Computed values

r2SCAN+rVV10 gives ZrO2 (polar orthorhombic Pca2₁) doped with Gd on 6.25% of the cation sublattice and charge-balanced by vacancies on 1.56% of O sites (biaxially strained (-2%) (001) film, one Zr30Gd2O63 special quasi-random supercell, monodomain state, direction 1 the long axis and direction 3 the polar axis, with P measured from fluorite) (remark: not checked against measurements; functionals disagree widely) a piezoelectric modulus d33,f of a laterally clamped film along the surface normal of -0.45 pm/V.
r2SCAN+rVV10 gives a 4-atom Rh cluster on TiN(111), with a full layer of O in the places of the next N (lowest flat-lying form) (remark: its magnetic state differs between methods; an idealized termination) a shortest intracluster Rh–Rh distance of 2.39 angstrom, a shortest distance to a surface O atom of 2.09 angstrom, a Bader charge transfer from the cluster to the support (positive when the cluster loses electrons) of 1.12 e, a net spin magnetisation of the cluster by Hirshfeld partitioning of 6.5 Bohr magnetons and a cluster adhesion energy referenced to the unrelaxed gas-phase cluster in its supported shape (positive means bound) of 3.48 eV.
HSE06 gives the B_Si-Pt_Si associate in Si-I (charge 0, spin 1/2, about C3v symmetry, nucleus: Si with 3 Si at 2.37 to 2.39 Å and 1 Pt at 2.38 Å, 3.9 Å from the atom with the most spin, mean of 3 alike) (remark: the isotropic part lacks core polarization) a ²⁹Si principal hyperfine coupling constant (smallest in magnitude) of -9.55 MHz, a middle principal silicon-29 HFC value by magnitude of -11.2 MHz and a ²⁹Si HF tensor principal value Aii (largest in magnitude) of -19.2 MHz.
RPBE on r2SCAN+rVV10 geometries predicts that one Hf atom on free-standing monolayer h-BN with a divacancy (remark: not checked against measurements; leaving the opening costs more) has an Eb for penetration through the sheet, from the landing site of 1.23 eV.